DFT results

HSE06 hybrid DFT run on 4H-SiC, nearest-neighbor Cl(C)–Sc(Si) pair, 4H polytype, charge -1, spin 1/2, on the hexagonal site of C and the quasi-cubic site of Si, about C1 symmetry, nucleus: Cl with 2 Si at 2.14 to 2.38 Å and 1 Sc at 2.33 Å, part of the defect, 2.38 Å from the atom with the most spin finished: ³⁵Cl nuclear quadrupole coupling constant e²qQ/h = -19.9 MHz, ηQ = 0.46, atomic spin population (Voronoi partitioning) = 0.025 electrons, spin-up minus spin-down s occupation in the atom's PAW sphere = 0.005 electrons, p-orbital spin population in the atom's PAW sphere = 0.006 electrons, d-orbital spin population in the atom's PAW sphere = 0.005 electrons